Compound & Space group & Functional & Result \\
\hline
C$_7$H$_9$BrCuN & C2/c & r²SCAN+rVV10 & nitrogen electric field gradient (V$_{zz}$) -6.79 ×10²¹ V/m²; asymmetry parameter η of the N EFG tensor 0.25; magnitude of the N quadrupole coupling constant 3.36 MHz; highest pure quadrupole resonance frequency of nitrogen 2.73 MHz; copper electric field gradient (V$_{zz}$) -6.17 ×10²¹ V/m²; asymmetry parameter η of the Cu EFG tensor 0.31 \\
wurtzite magnesium telluride & - & r²SCAN+rVV10 & magnesium electric field gradient (V$_{zz}$) 0.044 ×10²¹ V/m²; asymmetry parameter η of the Mg EFG tensor 0.00; magnitude of the Mg quadrupole coupling constant 0.213 MHz; highest pure quadrupole resonance frequency of magnesium 0.064 MHz; tellurium electric field gradient (V$_{zz}$) 0.194 ×10²¹ V/m²; asymmetry parameter η of the Te EFG tensor 0.00 \\
Y3Mg3Cu2Ag & P-62m & DFT (r2SCAN) & yttrium electric field gradient (V$_{zz}$) 2.37 ×10²¹ V/m²; asymmetry parameter η of the Y EFG tensor 0.42; magnesium electric field gradient (V$_{zz}$) -0.18 ×10²¹ V/m²; asymmetry parameter η of the Mg EFG tensor 0.44; magnitude of the Mg quadrupole coupling constant 0.884 MHz; highest pure quadrupole resonance frequency of magnesium 0.256 MHz \\
Al1 Au1 Zn1 & Fddd & DFT (r2SCAN) & zinc electric field gradient (V$_{zz}$) 1.25 ×10²¹ V/m²; asymmetry parameter η of the Zn EFG tensor 0.54; magnitude of the Zn quadrupole coupling constant 3.68 MHz; highest pure quadrupole resonance frequency of zinc 1.05 MHz; aluminum electric field gradient (V$_{zz}$) 0.34 ×10²¹ V/m²; asymmetry parameter η of the Al EFG tensor 0.83 \\
La5GaSn2 & I4/mcm & DFT (r2SCAN) & gallium electric field gradient (V$_{zz}$) 8.76 ×10²¹ V/m²; asymmetry parameter η of the Ga EFG tensor 0.00; magnitude of the Ga quadrupole coupling constant 36.2 MHz; highest pure quadrupole resonance frequency of gallium 18.1 MHz; tin electric field gradient (V$_{zz}$) 8.80 ×10²¹ V/m²; asymmetry parameter η of the Sn EFG tensor 0.87 \\
calcium ferrite (CaFe$_2$O$_4$) & Pnma & r²SCAN+U & calcium electric field gradient (V$_{zz}$) -1.29 ×10²¹ V/m²; asymmetry parameter η of the Ca EFG tensor 0.22; magnitude of the Ca quadrupole coupling constant 1.27 MHz; highest pure quadrupole resonance frequency of calcium 0.271 MHz \\
La2MnAgAs2O2 & P-4m2 & DFT (r2SCAN) & lanthanum electric field gradient (V$_{zz}$) 9.78 ×10²¹ V/m²; asymmetry parameter η of the La EFG tensor 0.09; magnitude of the La quadrupole coupling constant 48.7 MHz; highest pure quadrupole resonance frequency of lanthanum 10.4 MHz; manganese electric field gradient (V$_{zz}$) 0.89 ×10²¹ V/m²; asymmetry parameter η of the Mn EFG tensor 0.00 \\
Ag1 Rh5 S8 & F$\bar{4}$3m & DFT (r2SCAN) & silver electric field gradient (V$_{zz}$) 0.00 ×10²¹ V/m² \\
Co1 Ge2 In3 Sc3 & P$\bar{6}$2m & DFT (r2SCAN) & scandium electric field gradient (V$_{zz}$) -0.72 ×10²¹ V/m²; asymmetry parameter η of the Sc EFG tensor 0.72; magnitude of the Sc quadrupole coupling constant 3.84 MHz; highest pure quadrupole resonance frequency of scandium 0.777 MHz; cobalt electric field gradient (V$_{zz}$) 3.00 ×10²¹ V/m²; asymmetry parameter η of the Co EFG tensor 0.00 \\
Li5 Mn1 Ni4 O10 & P$\bar{1}$ & r²SCAN+U & manganese electric field gradient (V$_{zz}$) -2.68 ×10²¹ V/m²; asymmetry parameter η of the Mn EFG tensor 0.81; magnitude of the Mn quadrupole coupling constant 21.4 MHz; highest pure quadrupole resonance frequency of manganese 5.83 MHz \\
Au1 La5 Sn3 & P6$_3$/mcm & DFT (r2SCAN) & tin electric field gradient (V$_{zz}$) 8.50 ×10²¹ V/m²; asymmetry parameter η of the Sn EFG tensor 0.41 \\
Zr4InC2Se & P-6m2 & DFT (r2SCAN) & indium electric field gradient (V$_{zz}$) -27.3 ×10²¹ V/m²; asymmetry parameter η of the In EFG tensor 0.00; magnitude of the In quadrupole coupling constant 509 MHz; highest pure quadrupole resonance frequency of indium 84.9 MHz; carbon electric field gradient (V$_{zz}$) 0.23 ×10²¹ V/m²; asymmetry parameter η of the C EFG tensor 0.00 \\